PET-OMAD-S+D3(BJ) (machine-learned potential) predicts that Al7As2Sb5 in No. 160 has an E_form of -0.10 eV atom⁻¹.